At the r2SCAN meta-GGA level, the (131) surface of HfSi2 [Cmmm] shows an E_vac − EF of 4.4 eV. When HfSi2 (Cmcm) is measured, the work function is 4.51 eV (298 K).